DFT results

Compound, Symmetry, Functional, Remark, Computed minimum direct energy gap [eV]
Ge2 In1 Sb1 Te5, "P3m1, No. 156", GGA-PBE, doubtful: the gap is so narrow that the bands may be crossed or inverted, 0.520